Simulation summary

According to r²SCAN+rVV10, the reaction O-H* + HfCl4 → O-HfCl3* + HCl at a full inhibitor layer of pinacolborane (bound by HBpin + H* → BC6H12O2* + H2; 3.3 per nm²), less one molecule per cell, on amorphous HfO2 with 6.7 OH per 100 Å² of surface (lateral cell area: 1.19 nm²) (remark: not checked against measurements; one patch of a glass that a learned potential made) has a reaction energy (from the separated reactants to the adsorbed products) of -0.99 eV and a reaction energy (from the separated reactants to the separated products) of -0.60 eV.